{"compound": "nickel monosilicide (NiSi)", "space_group": "Pnma", "system": "free-standing (100) nanofilm (thickness 0.77 nm), 12 atomic layers, both faces Si-terminated and cut 0.87 Å above the next Ni layer, 300 K, current along [001]", "method": "r2SCAN", "remark": "not checked against measurements", "ballistic conductance per width [G₀/nm]": 3.96, "ballistic conductance per cross-sectional area [×10¹⁵ S/m²]": 0.400, "ratio to the bulk's ballistic conductance per area": 0.796, "ratio to the bulk's conductivity (at the same constant relaxation time)": 0.313}
{"compound": "chlorine-terminated Ge(111) surface", "system": "reaction SiH3(g) + Cl* → SiH3Cl(g) (abstraction by a radical) at a surface Ge atom, 1.25 nm² cell", "method": "RPBE//r2SCAN+rVV10", "remark": "not checked against measurements", "adsorption energy before reaction (negative if bound) [eV]": 0.07, "reaction energy (from the separated reactants to the separated products) [eV]": -1.35}